Computed values

Crystal  Theory  Remark  Result
aluminum arsenide/indium phosphide heterostructure, strained to In0.25Ga0.75As (110)  HSE06 + SOC  -  barrier height for electrons going from AlAs to InP -0.323 eV; barrier height for holes going from AlAs to InP -0.168 eV; computed bandgap of AlAs 1.92 eV; computed bandgap of InP 1.43 eV
gallium antimonide/In0.5Ga0.5As0.9375Sb0.0625 heterostructure, strained to GaSb (001)  HSE06 + SOC  -  barrier height for electrons going from GaSb to In0.5Ga0.5As0.9375Sb0.0625 -0.783 eV; barrier height for holes going from GaSb to In0.5Ga0.5As0.9375Sb0.0625 0.335 eV; computed bandgap of GaSb 0.589 eV; computed bandgap of In0.5Ga0.5As0.9375Sb0.0625 0.141 eV
GaAs0.3125Sb0.6875/In0.5625Ga0.4375As on InP(001)  HSE06 + SOC  -  barrier height for electrons going from GaAs0.3125Sb0.6875 to In0.5625Ga0.4375As -0.605 eV; barrier height for holes going from GaAs0.3125Sb0.6875 to In0.5625Ga0.4375As 0.554 eV; computed bandgap of GaAs0.3125Sb0.6875 0.652 eV; computed bandgap of In0.5625Ga0.4375As 0.601 eV
AlAs1−xSbx (x = 0.3125)/AlxGa1−xP (x = 0.9375) heterostructure, strained to GaAs (110)  HSE06 + SOC  -  barrier height for electrons going from AlAs0.6875Sb0.3125 to Al0.9375Ga0.0625P -0.0499 eV; barrier height for holes going from AlAs0.6875Sb0.3125 to Al0.9375Ga0.0625P 0.943 eV; computed bandgap of AlAs0.6875Sb0.3125 1.14 eV; computed bandgap of Al0.9375Ga0.0625P 2.03 eV
GaAs0.875Sb0.125/GaAs on GaAs0.875Sb0.125(001)  HSE06 + SOC  -  barrier height for electrons going from GaAs0.875Sb0.125 to GaAs 0.0496 eV; barrier height for holes going from GaAs0.875Sb0.125 to GaAs 0.121 eV; computed bandgap of GaAs0.875Sb0.125 0.993 eV; computed bandgap of GaAs 1.16 eV
InxGa1−xAs (x = 0.8125)/In0.6875Al0.125Ga0.1875As0.5P0.5 heterostructure, strained to InP (001)  HSE06 + SOC  -  barrier height for electrons going from In0.8125Ga0.1875As to In0.6875Al0.125Ga0.1875As0.5P0.5 0.411 eV; barrier height for holes going from In0.8125Ga0.1875As to In0.6875Al0.125Ga0.1875As0.5P0.5 0.337 eV; computed bandgap of In0.8125Ga0.1875As 0.421 eV; computed bandgap of In0.6875Al0.125Ga0.1875As0.5P0.5 1.17 eV
lead zirconate/strontium zirconate heterostructure, strained to LaInO3 (001)  a dielectric-dependent hybrid + SOC  this method failed a lab check: barrier for electrons  barrier height for electrons going from PbZrO3 to SrZrO3 1.08 eV
ZnS0.3125Se0.6875/ZnSe0.9375Te0.0625 on GaAs(001)  HSE06 + SOC  -  barrier height for electrons going from ZnS0.3125Se0.6875 to ZnSe0.9375Te0.0625 -0.0310 eV; barrier height for holes going from ZnS0.3125Se0.6875 to ZnSe0.9375Te0.0625 -0.244 eV; computed bandgap of ZnS0.3125Se0.6875 2.45 eV; computed bandgap of ZnSe0.9375Te0.0625 2.18 eV